Computed values

Ti<sub>3</sub>AuAl<sub>2</sub> (#123), (110) surface plane, 4.0 Å film; EAM (force field); surface formation energy 1.16 J/m^2
Ta<sub>4</sub>Rh<sub>5</sub>In (#123), (101) surface plane, 8.5 Å film; DFT-HSE06 (remark: doubtful: it includes the strain energy of another functional's geometry); surface formation energy 2.57 J/m^2
ordered MgS<sub>0.5</sub>Se<sub>0.5</sub> (#59), (010) surface plane, 16.0 Å film; DFT-PBEsol; surface formation energy 0.44 J/m^2
IrAsTe (Pca21), (010) surface, 12.3 Å film; r²SCAN+D3(BJ); surface formation energy 1.23 J/m^2
Fe<sub>5</sub>Ni (#12), (010) surface plane, 14.6 Å film; HSE03 (remark: not the ground state; doubtful: it includes the strain energy of another functional's geometry); surface formation energy 0.48 J/m^2
VMnAl2 (F-43m), (110) surface, 12.4 Å film; DFT (LDA) (remark: doubtful: it includes the strain energy of another functional's geometry); surface formation energy 2.83 J/m^2
Ag<sub>7</sub>Cu (#123), (110) surface plane, 10.1 Å film; vdW-DF3-opt2 (remark: doubtful: it includes the strain energy of another functional's geometry); surface formation energy 1.15 J/m^2
LaAgGa<sub>2</sub>Al (#119), (100) surface plane, 4.3 Å film; SG4; surface formation energy 1.35 J/m^2
Au<sub>4</sub>Ag<sub>3</sub> (#71), (010) surface plane, 10.2 Å film; DFT-PBEsol; surface formation energy 1.18 J/m^2
Pt<sub>4</sub>Zn<sub>3</sub>Ga (#139), (100) surface plane, 10.0 Å film; PET-OMat-S (machine-learned potential); surface formation energy 1.34 J/m^2
Sn<sub>3</sub>Si<sub>6</sub>C (#44), (010) surface plane, 3.9 Å film; DFT-HSE06 (remark: doubtful: it includes the strain energy of another functional's geometry); surface formation energy 0.85 J/m^2
MoRuGe (#187), (11-20) surface plane, 4.2 Å film; HSEsol+SOC (remark: doubtful: it includes the strain energy of another functional's geometry); surface formation energy 2.56 J/m^2
K6O2Se (P-31m), (11-20) surface, 3.4 Å film; DFT-HSE06; surface formation energy 0.23 J/m^2
Ni<sub>7</sub>Zn<sub>3</sub> (#12), (110) surface plane, 10.3 Å film; DFT-HSE06 (remark: doubtful: it includes the strain energy of another functional's geometry); surface formation energy 1.61 J/m^2
Li<sub>4</sub>SrAs<sub>2</sub> (#166), (11-20) surface plane, 4.4 Å film; HISS (remark: doubtful: it includes the strain energy of another functional's geometry); surface formation energy 0.66 J/m^2
Ti<sub>2</sub>CoCu (#225), (110) surface plane, 8.4 Å film; DFT-HSE06 (remark: doubtful: it includes the strain energy of another functional's geometry); surface formation energy 1.76 J/m^2
LaRu<sub>2</sub>B<sub>2</sub> (#70), (010) surface plane, 9.1 Å film; DFT-PBEsol; surface formation energy 2.14 J/m^2
AuCuGa2O4 (P-6m2), (11-20) surface, 4.5 Å film; DFT-r2SCAN; surface formation energy 1.21 J/m^2
ordered Ga<sub>0.6</sub>Al<sub>0.4</sub>As<sub>0.4</sub>Sb<sub>0.6</sub> (#119), (100) surface plane, 4.2 Å film; DFT-PBEsol (remark: doubtful: the cells may differ in a second way, such as a distortion that only some of them made, so their differences needn't come from the stated change); surface formation energy 0.53 J/m^2
Pd<sub>3</sub>AuZn<sub>4</sub> (#123), (110) surface plane, 8.2 Å film; vdW-DF2 (remark: doubtful: it includes the strain energy of another functional's geometry); surface formation energy 0.89 J/m^2
IrCo2Al (P4/mmm), (110) surface, 5.5 Å film; DFT-HSE06 (remark: doubtful: it includes the strain energy of another functional's geometry); surface formation energy 0.30 J/m^2
Pd (#166), (0001) surface plane, 6.8 Å film; DFT-r2SCAN; surface formation energy 1.49 J/m^2 [experiment: Pd (fcc, Fm-3m): mean surface energy = 2.1 J/m²]
CrMnRuSb (#216), (110) surface plane, 6.5 Å film; DFT-r2SCAN (remark: doubtful: it includes the strain energy of another functional's geometry); surface formation energy 0.89 J/m^2
Pb<sub>2</sub>SnS<sub>3</sub> (#71), (100) surface plane, 4.1 Å film; TPSS (remark: doubtful: it includes the strain energy of another functional's geometry); surface formation energy 0.15 J/m^2